Calculated properties

At the DD-PBE0 on HSE06 geometries level, the La-W pair (LaZr–WHf) in ordered Hf<sub>0.5</sub>Zr<sub>0.5</sub>O<sub>2</sub> (Pc) (polar orthorhombic phase, Hf and Zr in alternate (001) planes, charge -1, spin 1, about C1 symmetry, nucleus: W with 7 O at 1.93 to 2.26 Å, part of the defect and with the most spin) (remark: transition-metal guests' couplings missed their lab check; much of the isotropic part may be the PAW potential's error; the PAW potential made test molecules' isotropic parts too large; the orbital term is left out, and may be large; the isotropic part lacks core polarization) shows an isotropic ¹⁸³W hyperfine coupling a of -193 MHz.